DFT results

- ZnPbS2 (space group P6_3mc, no. 186): rVV10 second-order elastic constant C33 85.14 GPa, second-order elastic constant C44 10.27 GPa, Poisson's ratio from the Hill-averaged bulk and shear moduli 0.342, longitudinal wave velocity of the polycrystalline aggregate 3.451 km/s, polycrystalline transverse sound velocity 1.693 km/s, θD^el 194.1 K